First-principles data

crystal; symmetry; case; method; remark; result
Pd5Ni(10-10) slab; R32; 5.4 Å thick film; PBEsol; -; work function 4.99 eV
Ti3FePd12; P-6m2; -; optPBE-vdW; -; "density of states within about 0.4 eV of the Fermi energy 0.590 states/eV per atom; near-E_F spin polarization -22.89 %; maximum atom-resolved spin moment 3.332 μB"
H8CdCuO4Cl4; P-1; neutral interstitial Cd, 36 atoms per supercell, pure elements as reference; vdW-DF-cx; doubtful: it includes the strain energy of another functional's geometry; energy of formation -1.52 eV
Tl2VCl3F3; Fmm2; -; PBEsol; doubtful: the cell and its end members may not have kept one structure; mixing enthalpy with respect to Fm-3m Tl2VF6 and Fm-3m Tl2VCl6 -12.35 meV/atom